DFT results

Crystal & System & Theory & Bond length from Cu to the ligand's O on N [Å] & Cu–ligand carbonyl O bond length [Å] & Cu–O(water) bond distance [Å] \\
\hline
[Cu(C2H4NO2)(H2O)] species in an aqueous medium & distorted T-shaped, singlet, ligand bound by 1 O on N and 1 carbonyl O, protonated at amide N; ligand, in any protonation state: acetohydroxamate & B3LYP-D4/C-PCM with no outer waters & 1.932 & 2.256 & 1.959 \\